Simulation summary

| compound | case | method | remark | total in-plane IR intensity per cell (both components added) [km/mol] |
|---|---|---|---|---|
| amorphous SiO2 with 4.1 OH/nm² | band of the Si-O stretch of OH bonded to Si (one mode per cell) at the reacting site after the step O-H* + SiPh(OMe)3 → O-SiPh(OMe)2* + MeOH, 1.5 nm² surface cell | DFT (PBEsol) | not checked against measurements; one small patch, and a learned potential made the glass; the product may have lower forms; rough, from few k-points | 150 |